wurtzite Al0.67Sc0.33N with Zn on 4.17% of the cation sites and O on 4.17% of the anion sites, stress-free, one quasi-random Al30Sc16Zn2N46O2 cell, uniform polarization reversal through the layered hexagonal structure | PBEsol | spontaneous polarization (half the charge switched along c) 102.8 μC/cm²
wurtzite GaN containing 33.3 at.% gadolinium relative to total cations, (0001) thin film, in-plane biaxial strain 0%, one Ga32Gd16N48 quasirandom supercell, homogeneous ferroelectric switching along the path through the planar h-BN-like configuration | r²SCAN | spontaneous polarization (half the charge switched along c) 107.3 μC/cm²
wurtzite AlN containing 33.3 at.% yttrium relative to total cations, (0001) thin film, in-plane biaxial strain +3%, one Al32Y16N48 quasirandom supercell, homogeneous ferroelectric switching along the path through the planar h-BN-like configuration | LDA | spontaneous polarization (half the charge switched along c) 86.6 μC/cm²
wurtzite ZnS containing 8.33 at.% magnesium relative to total cations, no applied stress, one quasirandom Zn44Mg4S48 supercell, single-domain homogeneous reversal by way of the h-BN-type structure | r²SCAN | spontaneous polarization (half the charge switched along c) 62.8 μC/cm²
O-doped wurtzite Al0.75Sc0.25N with O on 6.25% of anion sites and charge-compensating vacancies on 2.08% of cation sites, (0001) thin film, in-plane biaxial strain -1%, one Al35Sc12N45O3 quasirandom supercell, homogeneous ferroelectric switching along the path through the planar h-BN-like configuration | r²SCAN | spontaneous polarization (half the charge switched along c) 118.3 μC/cm²